Calculated properties

Zn2TaN3 in Cmc2_1 was studied in hybrid DFT (HSE06), where its formation energy equals -0.58 eV/atom.

KAuSe2 in P4/mbm was studied in DFT (r2SCAN), where its formation energy equals -0.71 eV/atom.

Within DFT (r2SCAN), SrAuGa in Imm2 is found to have a formation energy of -0.73 eV/atom.

Within DFT (PBEsol), Ti6In2O in C2/m is found to have a formation energy of -0.80 eV/atom.

Within r2SCAN+U, Na4CuO3 in Cc is found to have a formation energy of -1.30 eV/atom.

NiIr2 in Pnma was studied in DFT (r2SCAN), where its formation energy equals 0.06 eV/atom.

Within r2SCAN+rVV10, NaBiO2 in C2/c is found to have a formation energy of -1.52 eV/atom.

Rb2HfSi3O9 in P6_3/m was studied in hybrid DFT (HSE06), where its formation energy equals -2.96 eV/atom.